When tetragonal InLu2H [I-4m2] is calculated with r2SCAN, the maximum atomic magnetic moment μ_max is 0.01 Bohr magnetons, the magnetization is 0.03 T and the magnitude of the spin polarisation of the Fermi-level density of states is 18 %.

When triclinic FePO4 (ferric phosphate) [P1] is calculated with HSE06, the theoretical band gap Eg is 4.35 eV.

When tetragonal LiOH (lithium hydroxide) [P4mm] is calculated with r²SCAN+rVV10, the theoretical density is 1.64 g/cm³, the energy above the lowest-energy combination of other phases is 134 meV atom⁻¹ and the cohesive energy Ec is 3.80 eV/atom. Experimentally, LiOH (P4/nmm) has a density of 1.4 g/cm³ and a cohesive energy of 1111.1 kJ/mol (standard enthalpy of atomisation at 298 K).

When orthorhombic RuMnAs [Ima2] is calculated with r2SCAN, the theoretical density is 8.68 g/cm³, the energy above the lowest-energy combination of other phases is -84 meV atom⁻¹, the cohesive energy Ec is 4.52 eV/atom and the DOS at the Fermi level is 0.26 per eV per atom.